Simulation summary

Task: estimate the r2SCAN meta-GGA result for triclinic AgCu5F12 [P-1].
Answer: compression modulus 75 GPa

Task: estimate the r²SCAN+U result for cubic Ba2CoPaO6 [Fm-3m].
Answer: Ba 5p orbital occupancy per atom 5.9, occupied Ba 5p band center relative to the valence band maximum -10.64 eV, Co 3d orbital occupancy per atom 7.1, occupied Co 3d band center relative to the valence band maximum -1.74 eV, Pa 6d orbital occupancy per atom 1.9 and occupied Pa 6d band center relative to the valence band maximum -2.96 eV

Q: What does r2SCAN meta-GGA give for cubic MgMoRu2 [Fm-3m]?
A: The optical dielectric constant (real part, 633 nm) is 25 and the imaginary part of the dielectric function at 633 nm is 51.

Task: estimate the r²SCAN+rVV10 result for trigonal Ba6N3H2Cl [P-3m1].
Answer: average Bader volume of Ba 28.3 Å3, average Bader volume of N 20.5 Å3, average Bader volume of H 16.7 Å3 and average Bader volume of Cl 32.5 Å3